Computed values

Crystal; Space group; System; Functional; Remark; Surface energy per unit area [J m-2]
Al2GaFe3(10-10) slab; P6_3/mmc; -; r2SCAN; -; 1.8
Al4InSb5(312) slab; I-4; -; r2SCAN; -; 0.6
Ce2SeS(001) slab; P4/mmm; -; r2SCAN+rVV10; -; 0.8
CaRhSn2; Cmcm; (010) surface; r2SCAN; -; 0.7
Cd4Te4O14(01-1) slab; P-1; -; r2SCAN; -; 0.7
Al3Nb2(331) slab; Fdd2; -; r2SCAN; -; 2.0
In2AuNi(02-21) slab; P-3m1; spin-restricted; r2SCAN; -; 1.0
Ca7PbZn24O32; P1; (1-11) surface; r2SCAN; -; 0.7
Cd3HgO4(010) slab; Pmn2_1; -; r2SCAN; -; 0.7
PtCs2C2(10-10) slab; P-3m1; -; r2SCAN; -; 0.2
Mn2Al13; P-1; (111) surface; r2SCAN; perhaps lowered by a distortion; 1.2
NbTa4Ge3(101) slab; I4/mcm; -; r2SCAN; -; 2.3
In4PtSr(010) slab; Cmcm; -; r2SCAN; -; 0.8
cubic Rb2Se(331) slab; -; -; r2SCAN; -; 0.2
Zn2CaSrAs3(20-1) slab; C2/m; -; r2SCAN; -; 0.8
CuK2AsSe4(013) slab; Fddd; -; r2SCAN; -; 0.2
GaBiO3(10-14) slab; R3c; -; r2SCAN; -; 1.0
Sc4O5; I4/m; (101) surface; r2SCAN; -; 1.5
BeHgTe2(001) slab; I-42d; -; r2SCAN+rVV10; -; 0.5
CoMgO2(21-2) slab; P2_1/m; -; r2SCAN+U+rVV10; -; 1.2
GdPdIn; P-62m; (10-10) surface; r2SCAN; -; 1.2
Ti2Zr3Si3(10-11) slab; P6_3/mcm; -; r2SCAN; -; 2.2
YMgAu; P-62m; (0001) surface; r2SCAN; -; 1.1
In7GaSi8O28; C2; (111) surface; r2SCAN; -; 1.0